Calculated properties

DFT-PBE run on rhombohedral VCrO3 (R3c), +3% [1-100]/[11-20] shear strain finished: magnetization M = 0.20 μ_B/atom
PBE+D3(BJ) run on orthorhombic Mo3TaS8 (Imm2), uniaxial strain ε = -0.5% along [010] finished: maximum first-shell Mo–neighbour separation r_max = 2.410 Å, mean strain normal to the load axis = 0.018 %
DFT-PBE run on tetragonal Pd8PI (P-4), uniaxial strain ε = -1% along [110] finished: theoretical electronic band gap = 0.00 eV
PET-OMAD-S (machine-learned potential) run on monoclinic PdNiLi4As4 (C2/m), (001) plane strained biaxially by -1% finished: atomic volume = 16.9 Å³/atom